Calculated properties

pristine (0001) facet of Ru, ordered monolayer of the carboxylic acid C13H10O2 (R-COOH → RCOO* + ½ H2, R = biphenyl-4-yl), packing density 3.97 molecules/nm², 2 per supercell by rev-vdW-DF2 (remark: not checked against measurements) → SAM formation energy per molecule vs the unfunctionalized surface and gas-phase precursor (negative if exothermic) -1.99 eV, grafting energy per unit area from the vapour onto the ungrafted surface (negative = favourable) -7.9 eV/nm², work function of the bare surface 5.36 eV
gas-phase dissociation MeSO3H⁻ (in loosely held pieces) → CH2SO2OH⁻ + H, parent molecule: methanesulfonic acid by ωB97M-V//ωB97X-D3(BJ) (remark: not checked against measurements) → 0 K dissociation energy 2.17 eV
InGaZnO4 (amorphous, quench rate = 3 K/ps), Zn atom (neighbours O at 1.93, 1.98, 2.05 and 2.20 Å; nearest metal Ga at 2.78 Å; 1.87 Å from the defect) at an O vacancy (charge +1; the missing O was bonded to 1 In, 1 Ga and 2 Zn; nearest metals Zn at 1.9 Å, Ga at 2.0 Å, In at 2.5 Å, Zn at 2.9 Å and Ga at 3.7 Å) by LAK on r2SCAN geometries (remark: not checked against measurements; a learned potential made the glass; the isotropic part lacks core polarization; this form is never the stable one in HSE06) → isotropic value of the ⁶⁷Zn hyperfine A tensor 29.3 MHz, ⁶⁷Zn hyperfine coupling Axx (smallest-magnitude principal value) 21.3 MHz, principal value of A(⁶⁷Zn) with the second-largest magnitude 27.1 MHz, ⁶⁷Zn HFC tensor principal value of greatest magnitude 39.4 MHz
amorphous In-Ga-Zn oxide (In:Ga:Zn = 2:2:1), O atom (bonded to 3 In and 1 Ga; 3.96 Å from the defect) at interstitial H (charge +1; as a hydroxyl; nearest metals In at 2.6 Å, In at 2.8 Å, In at 2.9 Å, In at 3.0 Å and Ga at 3.1 Å) by HSE06 on r2SCAN geometries (remark: such values missed their lab check; a learned potential made the glass) → ¹⁷O C_Q 3.26 MHz
reaction Mo(N(CH3)2)2N* + H* → Mo(N(CH3)2)N* + HN(CH3)2* on Mo/N-terminated β-Mo2N(001) by RPBE//rev-vdW-DF2 (remark: the saddle is only one stage's, and another may be higher; DFT didn't follow the whole path) → reaction barrier referenced to the separately adsorbed reactants 1.50 eV
the aqueous oxidation of the Si-H bond of Si(BH3⁻)(SiH3)(OH)-H (a cluster model of silicon with boron) by HO2⁻, 3 further explicit waters, etchant at 1 mol/L, multistep oxidation by r2SCAN-D4/SMD//B3LYP-D4 (remark: this method missed its lab check; continuum solvation is poor at so high a charge) → ΔG(separated reactants → reactant complex) at 25 °C 10.7 kJ/mol, G(TS1) − G(separated reactants) for Si–O formation at 25 °C 44.0 kJ/mol, relative Gibbs energy of the intermediate adduct (25 °C, separated reactants taken as zero) 40.7 kJ/mol, ΔG(25 °C) for separated reactants → TS2 (Si–H and O–O cleavage with H–O formation and H transfer) 53.9 kJ/mol, Gibbs free energy of the product complex relative to the separated reactants at 25 °C -422.4 kJ/mol
wurtzite AlN with Ca on 16.7% of the cation sites and Ge on 16.7% of the cation sites, stress-free, one quasi-random Al32Ca8Ge8N48 cell by r2SCAN+rVV10 → calculated density 3.670 g/cm^3, effective polar phonon frequency (⊥ c) 575 cm^-1, effective polar phonon frequency (∥ c) 531 cm^-1
the (-113) twin boundary in monoclinic HfO2 by PBEsol (remark: not checked against measurements; may depend on the cell's size) → σGB (grain boundary energy) 1.282 J/m2
gaseous TaO(OMe)⁻, doublet, anion of: methoxooxotantalum by ωB97X-D3(BJ) → zero-point energy 1.179 eV, min. harmonic vib. freq. 53 cm^-1, ω_max (harmonic) 3043 cm^-1
gaseous VOCl2, name: dichlorooxovanadium by B2GP-PLYP-D3(BJ)//ωB97X-D3(BJ) (remark: not checked against measurements) → VIE 9.39 eV, adiabatic IE 9.22 eV, EA_v 2.19 eV, AEA 2.57 eV
hexagonal lanthanum oxide [No. 164], Cd on the La site by r2SCAN with HSE06 band edges (remark: r2SCAN misplaces the host's 4f levels; the host's gap may be too narrow; the carriers probably lie mostly on the host's atoms; this method missed its lab check) → trap level Et − Ev (+1/-1) 1.14 eV, trap depth Ec − Et (+1/-1) 4.14 eV, trap level Et − Ev (-1/-3) 4.29 eV, trap depth Ec − Et (-1/-3) 1.00 eV
wurtzite-type AlN with gadolinium substituted on 16.7% of the cation sites, (0001) film with εxx = εyy = -3% in the film plane, one Al40Gd8N48 SQS supercell, all dipoles reversed together via the layered hexagonal structure by r2SCAN+rVV10 (remark: not checked against measurements) → switching barrier Eb 576.0 meV per formula unit, end-point energy difference of the switching path (final minus initial) at fixed dopant arrangement 9.7 meV per formula unit
gaseous SnHMe3⁺, doublet, cation of: hydridotrimethyltin by ωB97X-D3(BJ) → zero-point energy 3.070 eV
P-doped monoclinic HfO2 (P21/c) with 12.5% of cation sites doped and charge-compensating cation vacancies on 3.12% of cation sites, fully relaxed, single Hf27P4O64 SQS by r2SCAN+rVV10 → average clamped static dielectric constant 16.9, lowest principal static dielectric constant at constant strain 14.6, intermediate principal static dielectric constant at constant strain 16.5, largest principal static dielectric constant at fixed strain 19.7
a-In-Zn-O (cation ratio In:Zn = 1:3), H atom (neighbours Zn at 1.63 Å (which has 3 O), Zn at 1.86 Å (3 O), In at 2.30 Å (5 O); nearest O at 2.76 and 2.89 Å; H at 1.98 Å) at an O vacancy holding two H (charge +1; as two H on metals; the missing O was bonded to 1 In and 3 Zn; nearest metals Zn at 1.9 Å, Zn at 2.1 Å, Zn at 2.2 Å, In at 2.4 Å and Zn at 3.0 Å) by HSE06 on r2SCAN geometries (remark: a learned potential made the glass; the structure isn't a minimum in HSE06; this form is never the stable one in HSE06) → Fermi contact term of the ¹H hyperfine interaction 253 MHz, smallest-magnitude eigenvalue of the ¹H hyperfine matrix 250 MHz, ¹H hyperfine interaction along the principal axis of second-strongest coupling 251 MHz, largest-magnitude principal value of the ¹H hyperfine tensor 257 MHz
amorphous In2O3, hydroxyl's H at an O vacancy holding two H (charge +2) by LAK on r2SCAN geometries (remark: such values missed their lab check, which had only other elements; a learned potential made the glass) → avg. absolute ²H QCC (C_Q, 4 sites) 0.273 MHz, minimum magnitude of the ²H quadrupolar coupling constant C_Q over 4 sites 0.257 MHz, ²H quadrupole coupling e²qQ/h (C_Q), largest magnitude among 4 sites 0.289 MHz, 1σ variation over 4 sites in the unsigned ²H NMR quadrupolar coupling C_Q 0.015 MHz